Simulation summary

PBEsol+SOC run on Mg2PdNi [P4/mmm], Co substituting for Ni, 12.5% Co finished: electronic DOS in a window of about ±0.4 eV centered on the Fermi energy = 0.415 states/eV per atom
DFT (PBEsol) run on TaV₂W₂Si₁₀ [I4/mmm, No. 139] finished: elastic modulus C33 = 480.9 GPa, elastic modulus C44 = 213.1 GPa, ν_VRH = 0.171
DFT (PBEsol) run on MgTiAu₄, (010) slab, ~9 Å thick ({001} of the parent tetragonal lattice), outermost Au replaced by Cu finished: electronic DOS in a window of about ±0.2 eV centered on the Fermi energy = 0.764 states/eV per atom, spin polarisation near the Fermi level = 26.98 %, maximum local spin moment = 0.731 Bohr magnetons
r2SCAN+D3(BJ)-ATM run on hcp Al [P6₃/mmc, No. 194], (101̄1) surface, slab thickness = 10.9 Å finished: electronic DOS in a window of about ±0.2 eV centered on the Fermi energy = 0.453 states/eV per atom
PBEsol+DMFT run on LaRhCoAs2 [P4/nmm], Ga substituting for As (5-fold site), 12.5% Ga finished: max. long-lived d moment (PM state) = 0.160 Bohr magnetons, largest instantaneous d-shell moment m_inst = 1.388 Bohr magnetons
DFT (PBEsol) run on Sr₂TaO₄ [I4/mmm, No. 139] finished: lattice parameter a = 3.995 Å, c-axis length = 12.57 Å
hybrid DFT (HSE06) run on As₂Se₅ [Fdd2, No. 43], P_Se defect (next to 1 As and 1 Se), 1-in-20 replacement finished: calculated energy gap between occupied and unoccupied states = 1.503 eV
DFT (PBEsol) run on BaAu₂Ga₂ [I4/mmm, No. 139], neutral V_Ga defect, supercell size: 25 atoms, reference: pure elements finished: formation enthalpy = 1.07 eV
hybrid DFT (HSE06) run on La9Al3O2 [P-3m1] finished: electronic DOS in a window of about ±0.4 eV centered on the Fermi energy = 0.649 states/eV per atom
GAM run on TaNb₁₄Mo [P4/mmm, No. 123], neutral Nᵢ defect, supercell size: 32 atoms, reference: pure elements (remark: doubtful: it includes the strain energy of another functional's geometry) finished: formation enthalpy = -1.01 eV
hybrid DFT (HSE06) run on CdZn₂O₃ [I4̄m2, No. 119] finished: calculated bandgap energy = 1.70 eV
DFT (r2SCAN) run on HfPd₃ [Pm3̄m, No. 221], neutral V_Pd defect, 32 atoms per supercell finished: average outward displacement of the defect's nearest neighbors = -0.033 Å, largest host-atom relaxation distance = 0.055 Å
DFT (r2SCAN) run on Ti₂CuAl₄ [R3m, No. 160], (112̄0) surface, slab thickness = 5.6 Å finished: surface formation energy = 1.37 J/m2
hybrid DFT (HSE06) run on HfZrN2 [P-6m2], neutral Hf vacancy, 48-atom cell, from the pure elements (remark: doubtful: it includes the strain energy of another functional's geometry) finished: formation enthalpy = 4.09 eV
SG4 run on L10 PtHg, (110) surface, slab thickness = 8.4 Å (remark: doubtful) finished: work function φ = 4.66 eV
hybrid DFT (HSE06) run on Fe₁₀O₁₁ [P1̄, No. 2], Os_Fe defect (site 3 of 5), 1-in-20 replacement (remark: not the ground state; doubtful: it includes the strain energy of another functional's geometry) finished: substitutional energy = 3.66 eV
HISS run on Pb₄CdS₅ [Immm, No. 71], (100) surface, slab thickness = 8.2 Å (remark: doubtful: the cells may differ in a second way, such as a distortion that only some of them made, so their differences needn't come from the stated change) finished: calculated bandgap energy = 2.30 eV
SOGGA run on Ru₁₂Al₂Ga [I4/m, No. 87] finished: electronic DOS in a window of about ±0.4 eV centered on the Fermi energy = 1.142 states/eV per atom, mixing enthalpy with respect to I4/m Ru₄Ga and I4/m Ru₄Al = -1.139 meV per atom
hybrid DFT (HSE06) run on RuCo₂GeSi₂ [P4mm, No. 99], (110) surface, slab thickness = 6.1 Å finished: calculated bandgap energy = 0.00 eV
hybrid DFT (HSE06) run on V₁₆SiC₄ [C2/m, No. 12], neutral Vac_V defect (site 2 of 6), supercell size: 42 atoms, reference: pure elements (remark: doubtful: it includes the strain energy of another functional's geometry) finished: formation enthalpy = 4.92 eV
PBEsol+DMFT run on Pd₅Ni [P4/mmm, No. 123], (110) surface, slab thickness = 7.7 Å finished: calculated bandgap energy = 0.00 eV
DFT (PBEsol) run on RuRh₂Pt₆ [C2/m, No. 12], (100) surface, slab thickness = 8.2 Å finished: electronic DOS in a window of about ±0.2 eV centered on the Fermi energy = 1.893 states/eV per atom
rMS-RPBEl run on SrMg₂P₂O₈ [P3̄, No. 147], (101̄1) surface, slab thickness = 11.8 Å finished: ionisation energy = 6.27 eV
HSEsol run on LiMgInO3 [Imm2], (010) surface, 6.4 Å film finished: E_vac − E_CBM = 2.64 eV